DFT results

MS-PBEl gives a neutral sulfur-on-palladium antisite (SPd) in coldwellite (Pd3Ag2S) (24-site supercell, all Δμ = 0 relative to the elemental phases) (remark: doubtful: it includes the strain energy of another functional's geometry) a defect formation energy of 1.58 eV. GGA-PBEsol gives nitrogen-site carbon (CN) (site 4 of 6) in trigonal Hf3Ta2NbN6 [P3m1] (1/24 substitution) a substitution energy E_sub of 1.48 eV. MS0 gives monoclinic AgNCS [P2_1/m] (remark: doubtful: it includes the strain energy of another functional's geometry) a heat of formation of 0.32 eV/atom. Experiment gives AgNCS (C2/c) a formation enthalpy of 21 kcal/mol. BEEF-vdW predicts that orthorhombic Y2Ge3(0 0 1) [Immm] (8.3 Å slab) has a computed band-gap energy of 0.00 eV. DFT-LDA gives a neutral platinum monovacancy (VPt) in cubic CmPt2 [Fd-3m] (24-atom supercell, Cm-rich conditions) a defect formation energy of 1.20 eV. DFT-LDA gives tetragonal NiAu4Ag(1 1 0) [P4/mmm] (8.1 Å slab) (remark: doubtful: it includes the strain energy of another functional's geometry) a surface energy per unit area of 1.85 J/m^2. rVV10 gives a sheet of trigonal Hf2SnSe6 [P-31m] (1-layer-thick film) a VBM depth below vacuum of 5.92 eV. r2SCAN+D3(BJ) predicts that triclinic InClBr2 [P1] has a computed band-gap energy of 3.27 eV. vdW-DF2 predicts that Li substituting for In in wurtzite InAs [P63mc] (1 in 18) (remark: doubtful: it includes the strain energy of another functional's geometry) has a substitution energy E_sub of 0.22 eV. GGA-PBEsol gives monoclinic AuCuNi3Sn2(0 1 0) [Cm] (7.8 Å slab) a surface energy per unit area of 1.27 J/m^2. GGA-PBEsol predicts that a neutral Te vacancy in RbAg3Te2 [P-3m1] (36-atom cell) has a computed widest band gap in the vicinity of the Fermi level of 1.531 eV and a computed occupied-unoccupied gap of 1.531 eV. r²SCAN predicts that the (100) surface of LaRh4In6 [I-42m] (10.3 Å film) has a surface energy per unit area of 1.40 J/m^2.